Compound	System	Theory	Remark	¹⁷O QCC (C_Q) [MHz]	Quadrupole asymmetry parameter η
non-crystalline Ga-Zn oxide of metal composition Ga:Zn = 1:2	O atom (of a hydroxyl; neighbours Ga at 1.89 Å (which has 4 O), Zn at 2.03 Å (4 O); H at 0.969 Å; 0.97 Å from the defect) at interstitial H (charge -1; as a hydroxyl; nearest metals Ga at 2.5 Å, Zn at 2.6 Å, Ga at 2.7 Å, Zn at 2.7 Å and Zn at 2.7 Å)	r²SCAN	such values missed their lab check; a learned potential made the glass; metals trap two of the electrons, and in HSE06 such forms are almost never as stable as charge +1; the sign means little, as η is near 1	-6.55	0.92
amorphous In-Ga-Zn oxide (In:Ga:Zn = 1:4:1)	O atom (bonded to 1 In and 3 Zn at 1.95 to 2.12 Å), defect-free, quenched sample 4	r²SCAN	such values missed their lab check; a learned potential made the glass	2.13	0.59